1. germanium-I: r²SCAN+rVV10 net spin moment 0.0 μB per atom
2. Sr2SnSe4 (space group Ama2): r²SCAN+rVV10 cell volume per atom 30 Å3/atom
3. AgGaMgTe3 (space group Cm): DD-r²SCANH with spin-orbit coupling energy by which the lowest direct gap exceeds the band gap with the DD-r2SCANH functional 0.00 eV
4. Cu2MgSnTe4 (space group I-42m): a fit to the RPA's screening (on r²SCAN's bands) inverse screening length 1.14 Å⁻¹
5. AuIn2Ni (space group Fm-3m): r²SCAN+rVV10 bulk modulus B 119 GPa
6. Fe2O9Sr3Te (space group P-3m1): r2SCAN density ρ 5.80 g/cc, energy relative to the most stable decomposition products -23 meV/atom, E_coh 5.13 eV atom⁻¹
7. F36Mo3O4Sb4V (space group P1): HSE06 computed minimum direct band gap 3.09 eV
8. BaIn2Ir (space group Cmcm): r2SCAN bulk modulus B 51 GPa
9. Ge6InSe8 (space group R-3): r²SCAN+rVV10 net spin moment 0.0 μB per atom
10. Zn2GeTe4 (space group I-4): HSE06 cell volume per atom 30 Å3/atom
11. TiGe16Si15S48 (space group P1): r²SCAN+D4 bulk modulus B 19 GPa
12. HoPtSb (space group F-43m), (100) surface: r2SCAN surface energy σ 1.2 J/m^2
13. NiCu15 (space group P-6m2), interstitial Al: r2SCAN (remark: with one Cu atom pushed out of its site) intercalation voltage for one added Al atom -0.77 V, lattice volume expansion due to a single aluminum interstitial 24.3 Å³
14. Li2MgPb (space group Fm-3m): PBEsol Wulff-shape surface energy Σγ_hkl A_hkl/ΣA_hkl 0.644 J/m^2, flatness of the equilibrium crystal shape 1, elongation of the Wulff shape 1, sphericity Ψ of the equilibrium particle shape 0.95, nanoparticle formation energy (size 5 nm) -0.188 eV atom⁻¹
15. C2Hf3 (space group Fddd): r2SCAN meta-GGA (r2SCAN) adsorption energy for *F -2.737 eV
16. K2NiF4-type rubidium tetrafluoromanganate(II): r²SCAN+U+rVV10 net spin moment 0.0 μB per atom